1. O diffusion along the (10-12)[1-210] symmetric tilt grain boundary in hcp Ti: r2SCAN (remark: this method missed its lab check; the host has moments that may be an artifact; not relaxed in its magnetic state) diffusion barrier of interstitial O along [1-210] 1.49 eV, diffusion barrier of interstitial O along [10-1-1] 1.81 eV
2. O diffusion along the coincidence interface of W(110) with N-terminated TiN(111), matched at 14:13 surface cells, rotated by 0.8°, TiN strained by 0.8% and -2.2%: PBEsol (remark: the same calculation in r2SCAN missed its lab check; an idealized interface) diffusion barrier of interstitial O along [-111] 1.87 eV, diffusion barrier of interstitial O along [1-12] 1.87 eV
3. intergranular diffusion of O along the Σ5 (210)[001] symmetrical tilt boundary in fcc Cu: r2SCAN (remark: this method missed its lab check) diffusion barrier of interstitial O along [001] 0.34 eV, diffusion barrier of interstitial O along [1-20] 0.67 eV